Simulation summary

With r2SCAN meta-GGA, we obtain for La3Pd7Cu2 [#166] a mean Bader charge on lanthanum atoms of 1.48 e, a mean Bader charge on palladium atoms of -0.62 e and a mean Bader charge on copper atoms of -0.04 e.
With r²SCAN+rVV10, we obtain for K2AgLaBr6 [#14] a mean Bader charge on potassium atoms of 0.85 e, a mean Bader charge on silver atoms of 0.56 e, a mean Bader charge on lanthanum atoms of 1.99 e and a mean Bader charge on bromine atoms of -0.71 e.
Calculations on RbK2Te3 [#63] with r²SCAN+rVV10 yield a mean Bader charge on rubidium atoms of 0.79 e, a mean Bader charge on potassium atoms of 0.79 e and a mean Bader charge on tellurium atoms of -0.79 e.
With r2SCAN meta-GGA, we obtain for Y2Au3Zn4Ga [P-4m2] a mean Bader charge on yttrium atoms of 1.80 e, a mean Bader charge on gold atoms of -1.31 e, a mean Bader charge on zinc atoms of 0.09 e and a mean Bader charge on gallium atoms of -0.03 e.
With r²SCAN+rVV10, we obtain for GeVSe3 [#2] a mean Bader charge on germanium atoms of 0.75 e, a mean Bader charge on vanadium atoms of 1.41 e and a mean Bader charge on selenium atoms of -0.72 e.
With r²SCAN+rVV10, we obtain for KCeSiS4 [#4] a mean Bader charge on potassium atoms of 0.85 e, a mean Bader charge on cerium atoms of 1.92 e, a mean Bader charge on silicon atoms of 2.70 e and a mean Bader charge on sulfur atoms of -1.37 e.
With r2SCAN meta-GGA, we obtain for NbCo5Al4 [#123] a mean Bader charge on niobium atoms of 0.87 e, a mean Bader charge on cobalt atoms of -1.75 e and a mean Bader charge on aluminum atoms of 1.98 e.
With r2SCAN meta-GGA, we obtain for BaB2S4 [#14] a mean Bader charge on barium atoms of 1.54 e, a mean Bader charge on boron atoms of 1.64 e and a mean Bader charge on sulfur atoms of -1.20 e.
With r2SCAN meta-GGA, we obtain for Ni5PtSn2 [#139] a mean Bader charge on nickel atoms of -0.10 e, a mean Bader charge on platinum atoms of -0.91 e and a mean Bader charge on tin atoms of 0.71 e.
With r2SCAN meta-GGA, we obtain for TaV2Ru3 [P4/mmm] a mean Bader charge on tantalum atoms of 0.99 e, a mean Bader charge on vanadium atoms of 1.15 e and a mean Bader charge on ruthenium atoms of -1.09 e.
Calculations on KYCuSe3 [#11] with r²SCAN+rVV10 yield a mean Bader charge on potassium atoms of 0.82 e, a mean Bader charge on yttrium atoms of 1.94 e, a mean Bader charge on copper atoms of 0.43 e and a mean Bader charge on selenium atoms of -1.06 e.
With r2SCAN meta-GGA, we obtain for Cr4SnGeC2 [#187] a mean Bader charge on chromium atoms of 1.09 e, a mean Bader charge on tin atoms of -0.49 e, a mean Bader charge on germanium atoms of -0.64 e and a mean Bader charge on carbon atoms of -1.61 e.
Calculations on Sc2CuIn8 [#123] with r2SCAN meta-GGA yield a mean Bader charge on scandium atoms of 1.38 e, a mean Bader charge on copper atoms of -0.34 e and a mean Bader charge on indium atoms of -0.30 e.
With r2SCAN meta-GGA, we obtain for Ti12CoIn3 [#123] a mean Bader charge on titanium atoms of 0.58 e, a mean Bader charge on cobalt atoms of -1.90 e and a mean Bader charge on indium atoms of -1.69 e.
Calculations on Li4Sc3PuSe8 [#166] with r2SCAN meta-GGA yield a mean Bader charge on lithium atoms of 0.91 e, a mean Bader charge on scandium atoms of 1.81 e, a mean Bader charge on plutonium atoms of 1.70 e and a mean Bader charge on selenium atoms of -1.35 e.
Calculations on Sr5InGa4 [P4/mmm] with r2SCAN meta-GGA yield a mean Bader charge on strontium atoms of 1.28 e, a mean Bader charge on indium atoms of -1.22 e and a mean Bader charge on gallium atoms of -1.29 e.
Calculations on K2AcBiS4 [#10] with r²SCAN+rVV10 yield a mean Bader charge on potassium atoms of 0.81 e, a mean Bader charge on bismuth atoms of 1.37 e, a mean Bader charge on actinium atoms of 2.05 e and a mean Bader charge on sulfur atoms of -1.26 e.
Calculations on CaZr(SO4)3 [#161] with r2SCAN meta-GGA yield a mean Bader charge on calcium atoms of 1.71 e, a mean Bader charge on zirconium atoms of 2.82 e, a mean Bader charge on sulfur atoms of 4.14 e and a mean Bader charge on oxygen atoms of -1.41 e.
Calculations on C8H14O12Zn [P-1] with r²SCAN+rVV10 yield a mean Bader charge on zinc atoms of 1.44 e, a mean Bader charge on hydrogen atoms of 0.49 e, a mean Bader charge on carbon atoms of 0.83 e and a mean Bader charge on oxygen atoms of -1.25 e.
With r2SCAN meta-GGA, we obtain for MgAg6Al2 [#136] a mean Bader charge on magnesium atoms of 1.59 e, a mean Bader charge on silver atoms of -0.57 e and a mean Bader charge on aluminum atoms of 0.90 e.
Calculations on Cs2Pb(SeO3)2 [R-3m] with r2SCAN meta-GGA yield a mean Bader charge on cesium atoms of 0.88 e, a mean Bader charge on lead atoms of 1.44 e, a mean Bader charge on selenium atoms of 1.94 e and a mean Bader charge on oxygen atoms of -1.18 e.
With r2SCAN meta-GGA, we obtain for ZrNb5 [#65] a mean Bader charge on zirconium atoms of 0.84 e and a mean Bader charge on niobium atoms of -0.17 e.
With r2SCAN meta-GGA, we obtain for TiCu2Al3 [#65] a mean Bader charge on titanium atoms of 0.95 e, a mean Bader charge on copper atoms of -1.00 e and a mean Bader charge on aluminum atoms of 0.35 e.
With r2SCAN meta-GGA, we obtain for Sc5Ni4Pt [#123] a mean Bader charge on scandium atoms of 1.52 e, a mean Bader charge on nickel atoms of -1.48 e and a mean Bader charge on platinum atoms of -1.71 e.